tetragonal hafnium boride (Hf3B2) (P4/mbm), on the lattice of Ta3B2 by PET-OMat-S (machine-learned potential) → B0 247 GPa
rhombohedral Sr2CoAl intermetallic (R3m), on the lattice of Sr2PdAl by DFT (r2SCAN) → B0 16 GPa
tetragonal zirconium cobalt nickel antimonide (Zr2CoNiSb2) (P-4m2), on the lattice of Zr2CoNiBi2 by DFT (PBEsol) → B0 108 GPa
tetragonal Nb2Ir2GaBi intermetallic (I-42d), on the lattice of Nb2Co2GaBi by DFT (PBEsol) → B0 331 GPa
orthorhombic TaV4Mo intermetallic (Cmmm) by DFT (PBEsol) → B0 210 GPa
tetragonal CrNi2Ga intermetallic (P4/mmm) by DFT (PBEsol) → B0 177 GPa
orthorhombic Mn5Fe intermetallic (Cmmm) by DFT (r2SCAN) (remark: doubtful: the run may have ended in a false, metastable or unconverged electronic or spin state) → B0 86 GPa
orthorhombic calcium lead hydride (Ca3PbH2) (Cmcm) by DFT (r2SCAN) → B0 37 GPa
tetragonal Pd5Cu3 intermetallic (I4mm), on the lattice of Ag5Cu3 by DFT (PBEsol) → B0 112 GPa
monoclinic Ni8Sn3 intermetallic (C2/m) by DFT (PBEsol) → B0 182 GPa
tetragonal ordered Cd0.25Hg0.5Zn0.25Te (I-4) by MACE-MPA-0 (machine-learned potential) → B0 36 GPa
tetragonal ordered Hf0.5Ti0.5Ir2Zn (I-4m2) by PET-OMat-S (machine-learned potential) → B0 209 GPa
rhombohedral ordered AuAl0.5Ga0.5O2 (R-3m) by DFT (r2SCAN) → B0 187 GPa
tetragonal TaPt6Pb intermetallic (P4/mmm) by PET-MAD-S 1.6 (machine-learned potential) → B0 177 GPa
LiAg2PS4 (I-42m) by DFT (PBEsol) → B0 51 GPa
CrCuPd6 (P4/mmm) by DFT (PBEsol) (remark: not the ground state) → B0 192 GPa
trigonal niobium chromium aluminum carbide (Nb3CrAl2C2) (P3m1) by PET-OMat-S (machine-learned potential) → B0 160 GPa
tetragonal CrRu8 intermetallic (I4/mmm) by hybrid DFT (HSE06) → B0 345 GPa
orthorhombic TiWCo5Pt intermetallic (Pmm2) by hybrid DFT (HSE06) → B0 278 GPa
trigonal Mg5HgSe4Te2 (P3m1) by DFT (r2SCAN) → B0 45 GPa
hexagonal titanium tungsten arsenide (TiWAs) (P-62m) by MACE-MPA-0 (machine-learned potential) → B0 223 GPa
trigonal AlGeSb (P-3m1) by PET-MAD-S 1.6 (machine-learned potential) → B0 54 GPa
B2 RuV by DFT-LDA → B0 289 GPa
Hg5Se4Te (R3m) by PET-MAD-S 1.6 (machine-learned potential) → B0 44 GPa
hexagonal sodium tantalum oxide (NaTaO2) (P63/mmc) by MACE-MPA-0 (machine-learned potential) → B0 171 GPa
Mg2Pb2P3As (C2), on the lattice of Mg2Sn2P3As by hybrid DFT (HSE06) → B0 66 GPa
rhombohedral calcium titanium hydride (CaTiH6) (R-3m) by PET-MAD-S 1.6 (machine-learned potential) (remark: doubtful: the cell is unstable against strain in DFT) → B0 36 GPa
Ga3AlAsBi3 (Pmm2), on the lattice of Ga3AlPBi3 by DFT (r2SCAN) → B0 55 GPa
trigonal Rh2In2Sn intermetallic (P-3m1) by DFT (PBEsol) → B0 137 GPa
tetragonal lanthanum rhodium gallium germanide (La2RhGa4Ge2) (I4/mmm) by DFT (PBEsol) → B0 84 GPa
monoclinic BiLa4As2Te (P2/m) by hybrid DFT (HSE06) → B0 63 GPa
tetragonal strontium platinum boride (SrPt3B) (P4mm) by DFT (r2SCAN) → B0 157 GPa